Simulation summary

Within AM05, Pd_Sn in distrontium stannate [P42/ncm, #138] (substituted fraction x = 1/4) (remark: doubtful: it includes the strain energy of another functional's geometry) is found to have a ΔE_sub of 4.17 eV.

Within N12, In_Ge in CoTl2GeO6 [R3, #146] (substituted fraction x = 1/4) (remark: doubtful: it includes the strain energy of another functional's geometry) is found to have a ΔE_sub of 1.10 eV.

Pt substituting for Cu in L12 PdCu3 [Pm-3m] (1 in 24) was studied in HSE06 (remark: doubtful: it includes the strain energy of another functional's geometry), where its ΔE_sub equals -0.12 eV.

Al_Hg (site 1 of 3) in CdHgTe2 [Pm, #6] (substituted fraction x = 1/6) was studied in BEEF-vdW, where its ΔE_sub equals -0.32 eV.

Ca substituting for Mg (4-fold site) in Mg2SiO4 [Cmc21] (1 in 12) was studied in PET-OMat-S+D3(BJ) (machine-learned potential), where its ΔE_sub equals -0.36 eV.

Al_Sn in fluorite-type PtSn2 (substituted fraction x = 1/16) was studied in OFR2 (remark: doubtful: it includes the strain energy of another functional's geometry), where its ΔE_sub equals -0.66 eV.

Within AM05, Ag_Pb in Cs2PbCrCl6 [I4/m, #87] (substituted fraction x = 1/4) (remark: doubtful: it includes the strain energy of another functional's geometry) is found to have a ΔE_sub of 0.90 eV.

I_Te in NiIn2Te4 [I-4, #82] (substituted fraction x = 1/20) was studied in r2SCAN, where its ΔE_sub equals -1.69 eV.

Within SevenNet-l3i5 (machine-learned potential), Al_Sn in YScPd4Sn2 [R-3m, #166] (substituted fraction x = 1/8) is found to have a ΔE_sub of -0.55 eV.

Si_Ge in Sc3ZnAl3Ge2 [P31m, #157] (substituted fraction x = 1/6) was studied in LDA (remark: doubtful: it includes the strain energy of another functional's geometry), where its ΔE_sub equals 0.07 eV.

Sn_As (site 1 of 4) in In5AlN2As4 [P3m1, #156] (substituted fraction x = 1/12) was studied in r2SCAN+rVV10, where its ΔE_sub equals 1.66 eV.

Within PBEsol, S_Se in a sheet of SbSeCl (substituted fraction x = 1/10) is found to have a ΔE_sub of -0.10 eV.

Within LDA, Ru_Cd in cadmium carbodiimide [R-3m, #166] (substituted fraction x = 1/8) (remark: doubtful: it includes the strain energy of another functional's geometry) is found to have a ΔE_sub of 1.45 eV.

Within PBEsol, Bi_Sb in Y3Cu3Sb4 [I-43d, #220] (substituted fraction x = 1/16) is found to have a ΔE_sub of 0.54 eV.

Within r2SCAN+rVV10, P substituting for Te (next to 1 Cd and 3 Zn) in MgCd2ZnTe4 [R3m] (1 in 16) is found to have a ΔE_sub of 1.70 eV.

Pd_Pt in MgScPtCu [F-43m, #216] (substituted fraction x = 1/8) was studied in PET-OMat-S (machine-learned potential), where its ΔE_sub equals 0.67 eV.

Within r2SCAN, Si_C in Ti3AuC [Pm-3m, #221] (substituted fraction x = 1/8) is found to have a ΔE_sub of 4.82 eV.

Ge substituting for In (next to 2 As and 2 P) in In3Ga3PAs5 [Pm] (1 in 6) was studied in PBEsol (remark: doubtful), where its ΔE_sub equals 0.98 eV.

Hf_Zr in ZrNi2Si2 [P4/nmm, #129] (substituted fraction x = 1/8) was studied in PBEsol, where its ΔE_sub equals 0.33 eV.

Sn_In in B2 RhIn (substituted fraction x = 1/16) was studied in PBEsol, where its ΔE_sub equals 0.12 eV.

Within MACE-MPA-0 (machine-learned potential), P_O in cubic stannic oxide [Pa-3, #205] (substituted fraction x = 1/16) is found to have a ΔE_sub of 5.62 eV.

Ca_Na (7-fold site) in Na2PdS2 [Cmc21, #36] (substituted fraction x = 1/12) was studied in PET-OMat-S+D3(BJ) (machine-learned potential), where its ΔE_sub equals -1.69 eV.

Within PBEsol, Ge substituting for As (4-fold site) in SrNiAs2 [C2/c] (1 in 16) is found to have a ΔE_sub of 0.37 eV.

Within HSE06, Fe_Rh (site 1 of 4) in Rh8Pt3 [C2/m, #12] (substituted fraction x = 1/24) (remark: doubtful: it includes the strain energy of another functional's geometry) is found to have a ΔE_sub of -2.37 eV.